{"compound": "monoclinic HfO2", "space_group": "P21/c", "system": "W on Hf's site next to a vacancy of Hf, charge -1, spin 1/2, about C1 symmetry, nucleus: Hf with 7 O at 2.05 to 2.26 Å, 3.63 Å from the atom with the most spin", "method": "PBEsol on HSE06 geometries", "remark": "this charge is never the stable one; the isotropic part lacks core polarization", "¹⁷⁷Hf Fermi contact hyperfine interaction [MHz]": -2.26, "¹⁷⁷Hf dipolar HFC A_dip (A∥ = A_iso + 2A_dip) [MHz]": 0.05}